Compound, Space group, Method, Remark, Cell volume per atom [Å^3/atom]
Fe2SbAsS2, Pc, GGA-PBE, -, 15.7
PdSeS, P2_1/c, PET-MAD-S 1.6 (machine-learned potential), doubtful: it relaxed to a cell whose proportions differ from the given one's by over 8%, 21.8
Al2Ni2CoTi, Amm2, r²SCAN, -, 12.3
Al3InSc2N6, P31m, GGA-PBEsol, -, 12.5